DFT results

r²SCAN+rVV10 gives monoclinic BaGe₃Se₄ (Pm, #6) a 46 component of the elastic stiffness tensor in Voigt notation of 1.9 GPa. r²SCAN gives SrAlNbO5 (C2/c) a 46 component of the elastic stiffness tensor in Voigt notation of 22.2 GPa. r²SCAN+U predicts that monoclinic lanthanum cobalt chromium oxide La₂CoCrO₆ (P2₁/c, #14) has a 44 component of the elastic stiffness tensor in Voigt notation of 85.9 GPa, a 55 component of the elastic stiffness tensor in Voigt notation of 99.5 GPa, a 66 component of the elastic stiffness tensor in Voigt notation of 102 GPa, a 15 component of the elastic stiffness tensor in Voigt notation of 0.2 GPa, a 25 component of the elastic stiffness tensor in Voigt notation of 4.0 GPa and a 35 component of the elastic stiffness tensor in Voigt notation of -4.0 GPa. r²SCAN predicts that orthorhombic lutetium copper silicide Lu₃Cu₄Si₄ (Immm, #71) has a 11 component of the elastic stiffness tensor in Voigt notation of 238 GPa, a 12 component of the elastic stiffness tensor in Voigt notation of 77.6 GPa, a 13 component of the elastic stiffness tensor in Voigt notation of 56.6 GPa, a 22 component of the elastic stiffness tensor in Voigt notation of 222 GPa, a 23 component of the elastic stiffness tensor in Voigt notation of 60.8 GPa and a 33 component of the elastic stiffness tensor in Voigt notation of 247 GPa.